First-principles data

| Formula | System | Method | Remark | Activation barrier (from the adsorbed state) [eV] | Transition-state energy (relative to the separated reactants) [eV] | Reverse barrier (from the adsorbed products) [eV] | Overall barrier (largest rise from any state to a later one, desorption included) [eV] |
|---|---|---|---|---|---|---|---|
| low-cristobalite SiO2(101) carrying 4.9 single (Q³) SiOH groups per 100 Å² | reaction O-Ge(OMe)3* + H2O → O-Ge(OH)(OMe)2* + MeOH (co-reactant's ligand exchange; following O-H* + Ge(OMe)4 → O-Ge(OMe)3* + MeOH; the grafted Ge is bonded to one O of the surface), 1.63 nm² cell | r2SCAN+rVV10 | this method missed its lab check on barriers; a higher saddle may lie on the way | 0.75 | -0.02 | 0.65 | 0.91 |